Computed values

We ran DFT (PBEsol) on a (111) slab of Sc3Al (≈10-Å-thick layer) and found that its length of lattice vector a is 6.184 angstrom, its average nearest-neighbor distance is 3.012 angstrom and its vertical height h between the lowest and highest atoms is 7.646 angstrom. When PdAu [R-3m] is calculated with DFT (PBEsol), the length of lattice vector a is 2.822 angstrom and the unit cell dimension c is 13.69 angstrom.